Simulation summary

## amorphous In-Ga-Zn oxide (In:Ga:Zn = 1:4:1), Ga atom (bonded to 4 O; 3.30 Å from the defect) at interstitial H (charge -1; as a hydroxyl; nearest metals Ga at 2.4 Å, In at 2.4 Å, Ga at 2.5 Å, Zn at 2.6 Å and Ga at 2.7 Å)
r²SCAN results
remark: such values missed their lab check; a learned potential made the glass; metals trap two of the electrons, and in HSE06 such forms are almost never as stable as charge +1; the sign means little, as η is near 1
⁷¹Ga quadrupole coupling C_Q (eQV_zz/h): 13.9 MHz
EFG asymmetry parameter η: 0.99

## InGaZnO₄ [No. 10], W(In)–Zn(Ga) complex, Ga and Zn ordered in rows, charge +1, spin 1/2, on the In site with 6 O at a mean 2.19 Å, about C1 symmetry, nucleus: Ga with 5 O at 1.84 to 2.12 Å, 3.63 Å from the atom with the most spin
PBEsol on HSE06 geometries results
⁶⁹Ga quadrupolar coupling constant C_Q: 26.2 MHz
site spin magnetisation (Voronoi-cell integration): 0.003 electrons

## hydroxylated w-ZnO(0001) with a bridging OH coverage of 5.6 nm⁻², surface O atom (bonded to H and Zn, and to Zn of the adsorbate; donating an H bond to O; 0.7 Å above the adsorbate-free surface's top heavy atom) beside the adsorbed product of the step O-ZnMe* + H2O → O-Zn(OH)* + CH4 (earlier: ZnMe2 binds at O-H and loses Me as CH4), coverage 0.92 per nm²
r²SCAN ΔSCF on r²SCAN+rVV10 geometries results
remark: its lab check passed, but had no case like this; the slab has an unscreened polarization field; the product may have lower forms
final-state term of ΔE_B(O 1s) relative to the substrate peak: 1.09 eV

## a-In–Ga–Zn–O with cation ratio In:Ga:Zn = 3:1:1, In atom (bonded to 6 O; 3.59 Å from the defect) at an O vacancy with one H 2.9 Å away (charge -1; as H on metal; the missing O was bonded to 2 In, 1 Ga and 1 Zn; the metals nearest to the vacant site are In at 1.4 Å, Ga at 1.7 Å, In at 2.5 Å, Zn at 2.5 Å and In at 3.6 Å)
HSE06 on r²SCAN geometries results
remark: such values missed their lab check, which had only other elements; a learned potential made the glass; metals trap two of the electrons, and in HSE06 such forms are almost never as stable as charge +1
indium-115 quadrupolar coupling C_Q: 100 MHz